TiCr3Al2 (P4/mmm) | PBEsol+SOC | magnetic moment: 1.11 μB/atom